Simulation summary

TaZnGa2 (P4/mmm)
functional: PBEsol
E_form: -0.11 eV/atom

ZnWN2 (P63/mmc)
functional: LDA
remark: doubtful: it includes the strain energy of another functional's geometry
E_form: -0.61 eV/atom

HfRh2Ni (P4/mmm)
functional: r2SCAN
E_form: -0.69 eV/atom

MgAg2SnTe4 (I-42m)
functional: WC
remark: doubtful: it includes the strain energy of another functional's geometry
E_form: -0.24 eV/atom

YSc5N4 (C2/m, No. 12)
functional: PET-OMat-S (machine-learned potential)
E_form: -1.54 eV/atom

Ti3TaSn2 (P-3m1)
functional: rev-vdW-DF2
remark: doubtful: it includes the strain energy of another functional's geometry
E_form: -0.20 eV/atom

PNS (I2_12_12_1, No. 24)
functional: PBEsol
E_form: -0.22 eV/atom

Pb4SSe2Te (P4mm, No. 99)
functional: PET-MAD-S 1.6 (machine-learned potential)
E_form: -0.62 eV/atom

HfZrTi2N4 (I4/mmm)
functional: r2SCAN
E_form: -1.88 eV/atom

MgBe3Se4 (P-43m, No. 215)
functional: PBEsol
E_form: -0.83 eV/atom

ZnGeO3 (C2/c)
functional: vdW-DF-cx
remark: doubtful: it includes the strain energy of another functional's geometry
E_form: -1.62 eV/atom

Ni3WB4 (Cm, No. 8)
functional: r2SCAN
E_form: -0.18 eV/atom